| formula | space group | system | theory | direction-averaged surface stress (tensile positive) [N/m] |
|---|---|---|---|---|
| Hf3Al3C5 | P63/mmc | (10-10) surface, ending in Al2C (out of Hf2Al2C3) over AlC2 (out of Hf2Al2C4), 2 Hf (out of Hf2Al2C3), Al2C3 (out of Hf2Al2C3), Hf2AlC2 (out of Hf2Al2C4), Hf2C2 (out of Hf2Al2C3) and Hf2Al2C3 | r²SCAN | 2.8 |
| intermetallic Rh2Sn (100) | Pnma | terminated by Rh over Rh | r²SCAN | 1.4 |
| EuRh2P2 (europium rhodium phosphide) | I4/mmm | (101) slab, terminated by half a layer of Eu over Rh | r²SCAN | -0.8 |
| intermetallic ScPtIn (10-10) | P-62m | terminated by half a layer of ScPtIn over In | r²SCAN | 0.8 |
| GdH3 (gadolinium hydride) | P-3c1 | (0001) slab, terminated by 3 H over H | r²SCAN | 1.2 |
| Sr2GeO4 (111) | Fddd | terminated by Sr over O | r²SCAN | 0.6 |
| intermetallic CaMnSn (100) | P4/nmm | terminated by half a layer of CaMnSn over CaMnSn | r²SCAN | 0.0 |
| intermetallic HoPdGa (100) | Pnma | terminated by Ho over Ga | r²SCAN | 0.4 |
| ZnSr2SbN (100) | P21/m | terminated by N over 2 Sr | r2SCAN+rVV10 | 1.1 |
| BiAlO4 (bismuth aluminum oxide) | Cmmm | (331) slab, terminated by O over BiAlO2 | r²SCAN | 0.2 |
| Nb7B4C4 (011) | Immm | terminated by B over B and Nb | r²SCAN | 1.3 |
| Ba3CrS5 (barium chromium sulfide) | P63/mcm | (10-10) slab, terminated by Ba over S | r²SCAN | 0.0 |
| V6O11 (vanadium oxide) | P-1 | (103) slab, terminated by 2 O over 2 O and 2 O | r²SCAN | 1.7 |
| TiFe | Pm-3m | (111) surface, ending in half a plane of Fe over Ti | r²SCAN | 3.0 |
| GeMoO4 | I41md | (100) surface, ending in O over GeMoO2 | r²SCAN | 1.9 |
| Co2C | Pnnm | (010) surface, ending in Co over C | r²SCAN | 1.9 |
| V3As2 | P4/m | (110) surface, ending in half a plane of V over 2 As | r²SCAN | -1.2 |
| K3CO3F (11-20) | R-3c | terminated by 2 K over O | r²SCAN | 0.1 |
| Ruddlesden-Popper FeSr2O4 (101) | - | terminated by half a layer of FeO over O | r²SCAN | 0.1 |
| Fe5O7 (iron oxide) | C2/m | (201) slab, terminated by half a layer of O over FeO | r²SCAN | -1.6 |
| intermetallic Ti2CrRh (110) | P4/mmm | terminated by Ti2CrRh over Ti2CrRh | r²SCAN | 1.1 |
| intermetallic ScZn2 (10-10) | P63/mmc | terminated by Sc2Zn over 2 Zn | r²SCAN | 2.0 |
| La2MoO5 (lanthanum molybdenum oxide) | I4/m | (211) slab, terminated by 4 O over MoO | r2SCAN+U | 1.1 |
| NiSi2P3 (010) | Imm2 | terminated by SiP over NiP | r²SCAN | 3.8 |
| Ba2GaSnAs | P21/m | (100) surface, ending in As over Ba | r2SCAN+rVV10 | 0.7 |
| B20 RhSi (100) | P213 | terminated by RhSi over RhSi | r²SCAN | 2.3 |
| rocksalt NpP (110) | - | terminated by NpP over NpP | r²SCAN | -0.4 |
| Cd3SiO5 (100) | P4/nmm | terminated by half a layer of Cd over O | r²SCAN | -0.1 |
| MnPtSb (manganese platinum antimonide) | F-43m | (100) slab, terminated by half a layer of Pt over MnSb | r²SCAN | 0.6 |
| Bi3S4 | C2/m | (40-1) surface, ending in half a plane of Bi over S | r2SCAN+rVV10 | 0.6 |
| intermetallic Y3Au2Al (103) | P4/mmm | terminated by Y3Au2Al over Y3Au2Al | r²SCAN | 1.5 |
| perovskite-type Rh3LaB (111) | - | terminated by half a layer of B over LaRh3 | r²SCAN | 2.2 |